Computed values

Task: estimate the harmonic transition-state theory on optB88-vdW//rev-vdW-DF2 result for cyclo[C(C(C)(CH3))CHCHC(CO)CHCH]* + O* → cyclo[C(C(C)(CH2))CHCHC(CO)CHCH]* + OH* on Ru(10-11) (remark: the same calculation in rev-vdW-DF2 missed its lab check on barriers).
Answer: log10(k_f/s⁻¹) at 200 °C, per site at unit coverages 0.5, log10(k_f/s⁻¹) at 300 °C, per site at unit coverages 2.7, log10(k_f/s⁻¹) at 400 °C, per site at unit coverages 4.2 and log10 of the reverse rate coefficient in s⁻¹ per surface site at 300 °C, for unit coverages of the reacting species 6.0

Q: What does harmonic transition-state theory on r2SCAN+rVV10//rev-vdW-DF2 give for the dissociation of adsorbed CH3CHO into adsorbed CH2CHO and H on Mo(110) (remark: the same calculation in rev-vdW-DF2 missed its lab check on barriers)?
A: The decadic logarithm of the forward rate coefficient in s⁻¹ at 200 °C is 10.2, the decadic logarithm of the forward rate coefficient in s⁻¹ at 300 °C is 10.6, the decadic logarithm of the forward rate coefficient in s⁻¹ at 400 °C is 10.9, the log10 of the reverse rate coefficient in s⁻¹ per surface site at 300 °C, for unit coverages of the reacting species is 5.3 and the log10 of the probability of reaction per surface impingement from the gas at 300 °C is 0.0.